At the B3LYP-D4/C-PCM with 12 explicit outer waters level, [Ta(O$_{2}$)$_{2}$(OH)$_{2}$(H$_{2}$O)]⁻ in aqueous solution (pentagonal bipyramidal, singlet, ligand bound by 4 O; ligand, in any protonation state: peroxide) shows a mean Ta–O_ligand bond distance of 2.015 Å, a d$_{avg}$(Ta–OH) of 1.975 Å, an average Ta–OH₂ bond length of 2.229 Å, a total number of HBs donated to the outer solvating waters of 4 and a count of accepted hydrogen bonds from outer-sphere water of 7.